Simulation summary

iridium (space group Fm-3m), P diffusing interstitially, P2 pressure of 1 bar, dilute limit assumed, compound phases excluded
functional: r2SCAN + harmonic transition-state theory
remark: not checked against measurements; the small cell strains the interstitial, raising its energy; the small cell strains the saddle, raising its energy
log10 permeability in atoms/(m·s) at 100 °C: -45.3
log10 permeability in atoms/(m·s) at 400 °C: -17.3
log10 permeability in atoms/(m·s) at 800 °C: -4.3

rhodium aluminide (space group Pm-3m), N diffusing interstitially, N2 pressure of 1 bar, dilute limit assumed, compound phases excluded
functional: PBEsol + harmonic transition-state theory on rescaled r2SCAN geometries and vibrations
remark: not checked against measurements
log10 permeability in atoms/(m·s) at 100 °C: -19.9
log10 permeability in atoms/(m·s) at 400 °C: -3.0
log10 permeability in atoms/(m·s) at 800 °C: 4.9

Al (space group Fm-3m), F migration by the interstitial mechanism, under 1 bar each of HF and H2, as if the solution stayed dilute and no compound formed
functional: r2SCAN + harmonic transition-state theory
remark: not checked against measurements
log10 permeability in atoms/(m·s) at 100 °C: 2.0
log10 permeability in atoms/(m·s) at 400 °C: 9.2
log10 permeability in atoms/(m·s) at 800 °C: 12.6

Al3Sc (space group Pm-3m), B migration by the interstitial mechanism, under 1 bar each of B2H6 and H2, as if the solution stayed dilute and no compound formed
functional: RPBE + harmonic transition-state theory on rescaled r2SCAN geometries and vibrations
remark: not checked against measurements; beyond the dilute limit, so only a formal value
log10 permeability in atoms/(m·s) at 800 °C: 14.0

wolfram (space group Pm-3n), F diffusing interstitially, exposed to HF and H2 at 1 bar each, extrapolated from infinite dilution, ignoring compound formation
functional: r2SCAN+rVV10 + harmonic transition-state theory on rescaled r2SCAN geometries and vibrations
remark: not checked against measurements
log10 permeability in atoms/(m·s) at 100 °C: -54.7
log10 permeability in atoms/(m·s) at 400 °C: -22.6
log10 permeability in atoms/(m·s) at 800 °C: -7.7

TiSi2 (space group Fddd), C migration by the interstitial mechanism, with a the shortest axis and c the longest, in the fastest direction, along [100], under 1 bar each of CH4 and H2, as if the solution stayed dilute and no compound formed
functional: r2SCAN + harmonic transition-state theory
remark: not checked against measurements
log10 permeability in atoms/(m·s) at 100 °C: -25.4
log10 permeability in atoms/(m·s) at 400 °C: -1.8
log10 permeability in atoms/(m·s) at 800 °C: 9.4

TaN (space group P-62m), H migration by the interstitial mechanism, no tunneling, in the fastest direction, along [001], under 1 bar of H2, as if the solution stayed dilute and no compound formed
functional: RPBE + harmonic transition-state theory on rescaled r2SCAN geometries and vibrations
remark: not checked against measurements
log10 permeability in atoms/(m·s) at 100 °C: -25.3
log10 permeability in atoms/(m·s) at 400 °C: -5.4
log10 permeability in atoms/(m·s) at 800 °C: 3.8

platinum (space group Fm-3m), F diffusing interstitially, exposed to HF and H2 at 1 bar each, extrapolated from infinite dilution, ignoring compound formation
functional: PBEsol + harmonic transition-state theory on rescaled r2SCAN geometries and vibrations
remark: not checked against measurements; run without spin, though r2SCAN would give the crystal moments
log10 permeability in atoms/(m·s) at 100 °C: -67.2
log10 permeability in atoms/(m·s) at 400 °C: -29.1
log10 permeability in atoms/(m·s) at 800 °C: -11.4

gold dialuminide (space group Fm-3m), F diffusing interstitially, exposed to HF and H2 at 1 bar each, extrapolated from infinite dilution, ignoring compound formation
functional: r2SCAN+rVV10 + harmonic transition-state theory on rescaled r2SCAN geometries and vibrations
remark: not checked against measurements; the barrier differs much at the rougher settings that chose the path; in at least one functional the barrier is too small to resolve
log10 permeability in atoms/(m·s) at 100 °C: 6.3
log10 permeability in atoms/(m·s) at 400 °C: 11.7
log10 permeability in atoms/(m·s) at 800 °C: 14.3

Ni (space group Fm-3m), Cl migration by the interstitial mechanism, ferromagnetic, under 1 bar of Cl2, as if the solution stayed dilute and no compound formed
functional: RPBE + harmonic transition-state theory
remark: not checked against measurements
log10 permeability in atoms/(m·s) at 100 °C: -52.4
log10 permeability in atoms/(m·s) at 400 °C: -21.2
log10 permeability in atoms/(m·s) at 800 °C: -6.6

cobalt metal (space group Fm-3m), C diffusing interstitially, FM, p(CH4) = p(H2) = 1 bar, dilute limit assumed, compound formation neglected
functional: PBEsol + harmonic transition-state theory on rescaled RPBE geometries and vibrations
remark: the same calculation in RPBE missed its lab check on diffusivities
log10 permeability in atoms/(m·s) at 100 °C: -13.9
log10 permeability in atoms/(m·s) at 400 °C: 5.0

ruthenium monoaluminide (space group Pm-3m), B diffusing interstitially, exposed to B2H6 and H2 at 1 bar each, extrapolated from infinite dilution, ignoring compound formation
functional: r2SCAN+rVV10 + harmonic transition-state theory on rescaled r2SCAN geometries and vibrations
remark: not checked against measurements
log10 permeability in atoms/(m·s) at 100 °C: -0.4